the boundary of a (415̄3) twin in WC (structure type WC) was studied in RPBE (remark: not checked against measurements), where its γ_GB equals 3.747 J/m^2.
the gas-phase reaction InMeCl2 → InCl2 + Me was studied in a collision-limit estimate on CCSD(T)//PBE0-D3(BJ) (remark: not checked against measurements), where its log10 of the upper limit to the high-pressure-limit rate constant (s⁻¹) at 200 °C equals -10.9, its log10 of the upper limit to the high-pressure-limit rate constant (s⁻¹) at 300 °C equals -5.8 and its log10 of the upper limit to the high-pressure-limit rate constant (s⁻¹) at 400 °C equals -2.2.
Within HSE06 ΔSCF on r²SCAN+rVV10 geometries, a Cl atom (bonded to Hf, and to Al of the surface; one of 4 alike) of intact adsorbed HfCl4 on bare AlN(10-10) (coverage 1.08 per nm²) (remark: its lab check passed, but had no case like this) is found to have a Cl 2p3/2 core ionization energy (relative to the vacuum level of the surface with no adsorbate, calibrated using one experimental peak) of 204.46 eV.
Within scalar-relativistic r²SCAN, an isolated neutral F–Ar atom pair (energetically lowest electronic state obtained) is found to have a highest occupied one-electron energy level at an internuclear separation of 0.35 Å of -4.05 eV, a highest occupied one-electron energy level at an internuclear separation of 0.4 Å of -3.69 eV, a highest occupied one-electron energy level at an internuclear separation of 0.45 Å of -2.08 eV, a highest occupied one-electron energy level at an internuclear separation of 0.5 Å of -3.36 eV, a highest occupied one-electron energy level at an internuclear separation of 0.6 Å of -3.11 eV and a highest occupied one-electron energy level at an internuclear separation of 0.7 Å of -2.94 eV.
The reaction Ru(EtCp)* + H2 → RuH* + EtCpH on methylated amorphous SiO2 (a model of SiOCH), with 2.8 Si-CH3 and 1.4 OH per nm², carrying the product of O-H* + Ru(EtCp)(dmpd) → O-Ru(EtCp)* + Hdmpd (A = 1.45 nm², P = 10 Pa) was studied in transition-state theory on ωB97M-V//r²SCAN+rVV10 (remark: not checked against measurements; a structure isn't fully relaxed; from a constrained structure, not a true saddle; one patch of a glass that a learned potential made; the precursor's own reaction is doubtful; the slab may have a lower form; with estimated vibrations), where its log10(net TOF / s⁻¹) at 150 °C, without competing reactions equals -34.0, its log10(net TOF / s⁻¹) at 250 °C, without competing reactions equals -26.0, its log10(net TOF / s⁻¹) at 350 °C, without competing reactions equals -20.7 and its log10(net TOF / s⁻¹) at 450 °C, without competing reactions equals -16.8.
The reaction [C4H9S]* + Ru(tmm)(CO)3 → [C4H9S]Ru(tmm)(CO)2* + CO (Ru(tmm)(CO)3 = tricarbonyl(trimethylenemethane)ruthenium) at a full inhibitor layer of butanethiol (bound by BuSH + OH* → C4H9S* + H2O; 5.2 per nm²) on a-InGaZnO₄ (6.9 OH/nm²) (1.16 nm² supercell) was studied in r²SCAN+rVV10 (remark: not checked against measurements; a higher saddle may lie on the way; from a constrained structure, not a true saddle; one patch of a glass that a learned potential made; the slab has a lower form), where its transition-state energy relative to the separated reactants equals 2.38 eV and its surface reaction barrier starting from the adsorbed state equals 2.92 eV.
Within r²SCAN-D4//ωB97X-D3(BJ), the gas-phase dissociative ionization e⁻ + IrClBr3 → IrClBr2⁺ + Br + 2 e⁻ (remark: not checked against measurements; a ground state's spin is unsure) is found to have a minimum energy thermochemically required for the reaction at 0 K of 10.96 eV.
Within ωB97M(2)//PBE0-D3(BJ), the gas-phase reaction [Ba(OiPr)2]2 → 2 Ba(OiPr)2 (remark: not checked against measurements) is found to have a dissociation enthalpy ΔH at 298 K of 220.4 kJ mol⁻¹.
Within CCSD(T)//ωB97X-D3(BJ), the gas-phase dissociation AlCl(OtBu) → Al(OtBu) + Cl (remark: not checked against measurements) is found to have a bond dissociation energy (BDE) at 0 K of 2.94 eV.
Within DD-r²SCAN, a vacancy of O next to a vacancy of O in HfO2 (Pca21) (in its lowest form at each charge) (remark: not checked against measurements) is found to have a relaxation volume for q = +1, E_F at the VBM of -2.6 Å^3 and a relaxation volume in charge state +1 with the Fermi level at the conduction band minimum of -0.8 Å^3.
An O atom (bonded to 1 In, 1 Ga and 2 Zn; 2.89 Å from the defect) at interstitial H (charge +1; as a hydroxyl; nearest metals Zn at 2.4 Å, Zn at 2.6 Å, In at 2.7 Å, In at 2.9 Å and Zn at 3.0 Å) in amorphous indium gallium zinc oxide with an atomic ratio of In:Ga:Zn = 5:1:6 was studied in HSE06 on r²SCAN geometries (remark: such values missed their lab check; a learned potential made the glass), where its ¹⁷O C_Q equals -2.25 MHz.
Within DFT (r2SCAN), an Alᵢ center in Ni₅Al₃ (Cmmm) ((Al-Ni)_Ni split interstitial, axis close to ⟨100⟩, lattice parameter a smaller than b) is found to have a defect relaxation volume (128-site supercell) of 23.3 Å^3.
1,3-dimethylimidazol-2-ylidene adsorbed on 4H-SiC(0001), with one OH on each top Si atom (coverage 1.02 per nm², intact) was studied in rev-vdW-DF2//r²SCAN+rVV10 (remark: not checked against measurements; an idealized termination; at best metastable, as a reacted form is lower in r2SCAN+rVV10), where its E_slab+ads − E_slab − E_ads,free equals -0.70 eV.
An O atom (bonded to 2 Si at 1.62 to 1.64 Å with an angle of 140°; 2.6 Å from the defect's centre; 5.1 Å into the amorphous SiO2 from the interface) at an O vacancy (charge 0; 5.6 Å into the amorphous SiO2 from the interface) in a stack of SiO₂ layer on the (111) surface of silicon was studied in PBEsol ΔSCF on HSE06 geometries (remark: atoms' shifts narrowly missed their lab check; one small model of the interface), where its O 1s core-level shift (CLS) referenced to the same atom in the defect-free cell equals -0.33 eV, its contribution of initial-state effects to the oxygen 1s XPS shift compared with the same atom without the defect equals -0.09 eV and its final-state (screening) contribution to the O 1s binding energy shift relative to the same atom in the defect-free structure equals -0.24 eV.
An O atom (neighbours Zn at 1.88 Å (which has 4 O), Zn at 1.94 Å (3 O), In at 2.11 Å (5 O), Zn at 2.41 Å (5 O); 3.21 Å from the defect) at an O vacancy (charge 0; the missing O was bonded to 1 Ga and 3 Zn; nearest metals Zn at 1.5 Å, Zn at 1.6 Å, Zn at 1.9 Å, Ga at 2.6 Å and Zn at 3.1 Å) in amorphous indium gallium zinc oxide with an atomic ratio of In:Ga:Zn = 1:3:6 (broadened by 1 eV, energy scale aligned to the experimental peak of ZnO) was studied in r²SCAN with half a core hole (remark: such values missed their lab check; a learned potential made the glass; includes a lasting rearrangement of the glass), where its rising-edge energy at 0.25 Mb in the O K-edge absorption spectrum equals 531.36 eV, its O K-edge XAS centroid (528–548 eV) equals 538.58 eV, its position of the 1st of 3 absorption peaks at the O K edge equals 533.7 eV, its O K-edge absorption peak energy (2nd of 3 peaks) equals 536.8 eV and its O K-edge absorption peak energy (3rd of 3 peaks) equals 539.1 eV.
the aqueous cleavage of the Si-Si bond of SiF-Si at a corner of a ten-atom cage cut from silicon and capped with H, as on a (111) face (a cluster model of silicon) by F⁻ (3 further explicit waters, etchant at 1 mol/L, associative path) was studied in LC-ωPBE-D3(BJ)/SMD//B3LYP-D4 (remark: this method missed its lab check; rough, as its top isn't a saddle; B3LYP-D4 and ωB97M-V disagree, so the saddle may be misplaced), where its Gibbs energy of activation at 25 °C taken as the largest increase from the reactants or any preceding minimum equals 103.5 kJ mol⁻¹ and its log10 of the per-bond transition state theory rate in s⁻¹ at 25 °C in 1 M etchant equals -5.3.